{"compound": "CrV3MoO12", "space_group": "C2", "method": "r2SCAN+U", "bulk modulus B0 [GPa]": 74}
{"compound": "α-Mg2V2O7", "space_group": "P21/c", "method": "r2SCAN", "bulk modulus B0 [GPa]": 102}
{"compound": "Fe3GaC", "space_group": "R-3m", "method": "r2SCAN", "bulk modulus B0 [GPa]": 159}
{"compound": "Mo5Re", "space_group": "P21/m, #11", "method": "r2SCAN", "bulk modulus B0 [GPa]": 289}
{"compound": "Ni2PtGa3", "space_group": "P-3m1, #164", "system": "spin polarization neglected", "method": "r2SCAN", "bulk modulus B0 [GPa]": 174}
{"compound": "ZnNiP2S6", "space_group": "C2, #5", "method": "r2SCAN+rVV10", "bulk modulus B0 [GPa]": 38}
{"compound": "LiTiV2F15", "space_group": "R3c, #161", "method": "r2SCAN+U+rVV10", "bulk modulus B0 [GPa]": 25}
{"compound": "InGa2AlO6", "space_group": "Pna21, #33", "method": "r2SCAN+rVV10", "bulk modulus B0 [GPa]": 134}